Q: What does hybrid DFT (HSE06) give for Mg2AlBiO6 [R3] (-0.8% biaxial strain in the (0001) plane)?
A: The conduction-band effective mass is 0.44 mₑ.

Q: What does WC give for Hf3Si3N8 [C2]?
A: The conduction-band effective mass is 0.66 mₑ.

Task: estimate the DFT (PBEsol) result for Mg3Be2Se2Te3 [Imm2].
Answer: conduction-band effective mass 0.52 mₑ

Task: estimate the TASK result for MgHgTe2 [Amm2].
Answer: conduction-band effective mass 0.11 mₑ

Q: What does mBJ give for M'-LuTaO4 [P2/c] (-1% biaxial strain in the (100) plane)?
A: The conduction-band effective mass is 2.58 mₑ.

Q: What does DFT (r2SCAN) give for KAuCl4 [C2/c] (remark: doubtful: the result may have an error that comes from the set-up or the analysis)?
A: The conduction-band effective mass is 6.52 mₑ.

Q: What does r2SCAN+D3(BJ) give for In2SSeTe [Pm]?
A: The conduction-band effective mass is 0.15 mₑ.

Q: What does r2SCAN+D3(BJ) give for C14H8N2Se3 [Pca2_1] (under an applied pressure of 8 GPa) (remark: doubtful: the cell isn't fully relaxed)?
A: The conduction-band effective mass is 1.74 mₑ.

Q: What does DFT (r2SCAN) give for Ag2ZnSiSTe3 [Cm]?
A: The conduction-band effective mass is 0.13 mₑ.

Q: What does PBEsol+D3 give for Ca2LuSbO6 [C2/m]?
A: The conduction-band effective mass is 0.41 mₑ.

Task: estimate the DFT (r2SCAN) result for HgZn4S2Se3 [R3m].
Answer: conduction-band effective mass 0.13 mₑ

Task: estimate the SOGGA11 result for CdHg3ZnTe5 [R3m].
Answer: conduction-band effective mass 0.05 mₑ